Computed values

compound & system & functional & remark & ⁷³Ge isotropic HF parameter a [MHz] & ⁷³Ge dipolar hyperfine constant T (A∥ = a$_{iso}$ + 2T) [MHz] \\
\hline
zinc-blende Si$_{0.5}$Ge$_{0.5}$ & Ir substituting for Si, an ordered alloy, charge 0, spin 1/2, about C3v symmetry, nucleus: Ge with 4 Si at 2.40 Å, 5.99 Å from the atom with the most spin, mean of 3 alike & r²SCAN on HSE06 geometries & the isotropic part lacks core polarization & -9.90 & -1.39 \\
α-germanium & vacancy adjacent to a substitutional Sb dopant, at the measured lattice, charge -2, spin 1/2, about Cs symmetry, nucleus: Ge with 4 Ge at 2.45 to 2.46 Å, 4.3 Å from the atom with the most spin, mean of 2 alike & r²SCAN on HSE06 geometries & probably depends on the cell's size; the isotropic part lacks core polarization & -4.20 & -1.07 \\
corundum (alumina) & Si substituting for Al adjacent to Ge substituting for Al, charge +1, spin 1/2, about C1 symmetry, nucleus: Ge with 5 O at 1.87 to 2.14 Å, part of the defect and with the most spin & DD-PBE0 on HSE06 geometries & this charge is never the stable one; the isotropic part lacks core polarization & -1615 & -3.15 \\
rutile germanium dioxide & Cr substituting for Ge, charge 0, spin 1, about D2h symmetry, nucleus: Ge with 6 O at 1.88 to 1.92 Å, 3.43 Å from the atom with the most spin, mean of 4 alike & PBEsol on HSE06 geometries & the isotropic part lacks core polarization & -2.67 & -0.14 \\